Computed values

PbGd2Si2S8 in Cc was studied in r2SCAN, where its EFG Vzz (Pb) equals 18.4 ×10²¹ V/m² and its EFG asymmetry parameter η at the Pb site equals 0.44.